Calculated properties

cubic GaP, substitutional Cl on the P site, charge state 0, optimized geometry with off-center Cl, 1E20 defects/cc | PBEsol (partly with r²SCAN force constants) + T-matrix and Boltzmann transport (remark: the same calculation in r2SCAN missed its lab check; rough, as an atom is too loosely held to be harmonic) | lattice thermal conductivity κ$_{L}$ at 300 K for a boundary mean free path of 20 nm 5.20 W/m·K | lattice thermal conductivity κ$_{L}$ at 300 K for a boundary mean free path of 100 nm 8.93 W/m·K | lattice thermal conductivity κ$_{L}$ at 300 K for a boundary mean free path of 1000 nm 13.2 W/m·K
zinc-blende GeSi [F$\bar{4}$3m], substitutional Ir on the Ge site, ordered approximant, zero net defect charge, unpaired electrons: 1 | HSE06 (partly with r²SCAN force constants) + T-matrix and Boltzmann transport (remark: the same calculation in r2SCAN missed its lab check; leaves out scattering by the defect's spin or reorientation; from a small supercell, whose images affect the defect strongly; the real, disordered material conducts heat much less well) | κ$_{L}$ at 300 K with 1 × 10¹⁷ defects/cm³ 130 W/m·K | 300 K lattice thermal conductivity at a defect density of 1E18 cm-3 113 W/m·K | k$_{L}$ (300 K, defect conc. 1e19 cm⁻³) 72.7 W/m·K | k$_{ph}$ (300 K, defect conc. 1e20 cm⁻³) 29.2 W/m·K
B4 ZnO, substitutional vanadium on the Zn site, q = +1, S = 2/2, n$_{def}$ = 1×10²⁰ cm⁻³, without phonon–carrier scattering, orientational average | HSE06 (partly with r²SCAN force constants) + T-matrix and Boltzmann transport (remark: the same calculation in r2SCAN missed its lab check on dopants that give free carriers; the defect's scattering is probably a little low; leaves out scattering by the defect's spin or reorientation) | lattice thermal conductivity κ$_{L}$ at 300 K for a boundary mean free path of 20 nm 10.4 W/m·K | lattice thermal conductivity κ$_{L}$ at 300 K for a boundary mean free path of 100 nm 20.8 W/m·K | lattice thermal conductivity κ$_{L}$ at 300 K for a boundary mean free path of 1000 nm 35.8 W/m·K
3C-SiC [F-43m], Mg on C's site, neutral, Mg relaxed off the site, like an interstitial beside a vacancy, 1e20 defects/cm³ | PBEsol (partly with r²SCAN force constants) + T-matrix and Boltzmann transport (remark: the same calculation in r2SCAN missed its lab check; may not be converged in the phonon mesh; from a small supercell, whose images affect the defect strongly) | lattice thermal conductivity κ$_{L}$ at 300 K for a boundary mean free path of 20 nm 23.7 W/m·K | lattice thermal conductivity κ$_{L}$ at 300 K for a boundary mean free path of 100 nm 42.9 W/m·K | lattice thermal conductivity κ$_{L}$ at 300 K for a boundary mean free path of 1000 nm 64.2 W/m·K
ZnInGaO4 [R3m], Re on In's site, ordered model, charge +1, 3 unpaired electrons, no free-carrier scattering, 1e20 defects/cm³ | PBEsol (partly with r²SCAN force constants) + T-matrix and Boltzmann transport (remark: the same calculation in r2SCAN missed its lab check on dopants that give free carriers; the defect's scattering is probably a little low; leaves out scattering by the defect's spin or reorientation; the real, disordered material conducts heat much less well) | in-plane (⊥ c) lattice thermal conductivity at 300 K 23.8 W/m·K | κ$_{ph}$(300 K) along c 15.9 W/m·K
diamond-cubic Ge [Fd-3m], interstitial P, charge -1, no free-carrier scattering, 1e20 defects/cm³ | PBEsol (partly with r²SCAN force constants) + T-matrix and Boltzmann transport (remark: the same calculation in r2SCAN missed its lab check on dopants that give free carriers; rough, as its electronic state depends on the k-points; the host's gap nearly or wholly closes in this functional; rough, as an atom is too loosely held to be harmonic; sensitive to a small gap between the defect's levels) | LTC at 300 K with the defect modelled as massless and altering only the interatomic force constants 22.1 W/m·K
α-Ga$_{2}$O$_{3}$ [R$\bar{3}$c], Cu interstitial, direction-averaged, q = +1, n$_{def}$ = 1e20 cm⁻³, carrier-phonon scattering not included | r²SCAN + T-matrix and Boltzmann transport (remark: this method missed its lab check on dopants that give free carriers; the defect's scattering is probably a little low; rough, as an atom is too loosely held to be harmonic) | lattice thermal conductivity κ$_{L}$ at 300 K for a boundary mean free path of 20 nm 5.24 W/m·K | lattice thermal conductivity κ$_{L}$ at 300 K for a boundary mean free path of 100 nm 7.68 W/m·K | lattice thermal conductivity κ$_{L}$ at 300 K for a boundary mean free path of 1000 nm 11.1 W/m·K
wurtzite AlN, substitutional Ru on the Al site, q = -2, S = 3/2, n$_{def}$ = 1×10²⁰ cm⁻³, without phonon–carrier scattering, orientational average | PBEsol (partly with r²SCAN force constants) + T-matrix and Boltzmann transport (remark: the same calculation in r2SCAN missed its lab check on dopants that give free carriers; the defect's scattering is probably a little low; leaves out scattering by the defect's spin or reorientation) | lattice thermal conductivity κ$_{L}$ at 300 K for a boundary mean free path of 20 nm 24.4 W/m·K | lattice thermal conductivity κ$_{L}$ at 300 K for a boundary mean free path of 100 nm 45.2 W/m·K | lattice thermal conductivity κ$_{L}$ at 300 K for a boundary mean free path of 1000 nm 65.6 W/m·K
ZB GaAs, substitutional Sn on the As site, defect charge +1, spin moment 2 μ$_{B}$, concentration 1·10²⁰ cm⁻³, neglecting scattering by free electrons and holes | r²SCAN + T-matrix and Boltzmann transport (remark: this method missed its lab check on dopants that give free carriers; the defect's scattering is probably a little low; leaves out scattering by the defect's spin or reorientation; rough, as its electronic state depends on the k-points; sensitive to a small gap between the defect's levels) | lattice thermal conductivity κ$_{L}$ at 300 K for a boundary mean free path of 20 nm 5.37 W/m·K | lattice thermal conductivity κ$_{L}$ at 300 K for a boundary mean free path of 100 nm 10.2 W/m·K | lattice thermal conductivity κ$_{L}$ at 300 K for a boundary mean free path of 1000 nm 17.3 W/m·K
monoclinic HfO$_{2}$ [P2$_{1}$/c], substitutional Cu on the Hf site, charge state -2, 1 unpaired electron, off-centre Cu, no phonon scattering by free carriers, 1×10^20 cm^-3 defects, averaged over crystal directions | HSE06 (partly with r²SCAN force constants) + T-matrix and Boltzmann transport (remark: the same calculation in r2SCAN missed its lab check on dopants that give free carriers; the defect's scattering is probably a little low; leaves out scattering by the defect's spin or reorientation; the host's anharmonic force constants fit less well than usual) | lattice thermal conductivity at 300 K with defect scattering from force-constant changes only 9.97 W/m·K
wurtzite GaN, substitutional Cu on the Ga site, uncharged, 2 unpaired electrons per defect, mean over crystal directions | HSE06 (partly with r²SCAN force constants) + T-matrix and Boltzmann transport (remark: the same calculation in r2SCAN missed its lab check; leaves out scattering by the defect's spin or reorientation; rough, as its electronic state depends on the k-points) | κ$_{L}$ at 300 K with 1 × 10¹⁷ defects/cm³ 238 W/m·K | 300 K lattice thermal conductivity at a defect density of 1E18 cm-3 234 W/m·K | k$_{L}$ (300 K, defect conc. 1e19 cm⁻³) 204 W/m·K | k$_{ph}$ (300 K, defect conc. 1e20 cm⁻³) 108 W/m·K
cubic In$_{2}$O$_{3}$, C interstitial, defect charge +4, concentration 1e20 cm⁻³, carrier-phonon scattering not included | PBEsol (partly with r²SCAN force constants) + T-matrix and Boltzmann transport (remark: the same calculation in r2SCAN missed its lab check on dopants that give free carriers; the defect's scattering is probably a little low) | lattice thermal conductivity κ$_{L}$ at 300 K for a boundary mean free path of 20 nm 2.73 W/m·K | lattice thermal conductivity κ$_{L}$ at 300 K for a boundary mean free path of 100 nm 3.91 W/m·K | lattice thermal conductivity κ$_{L}$ at 300 K for a boundary mean free path of 1000 nm 6.12 W/m·K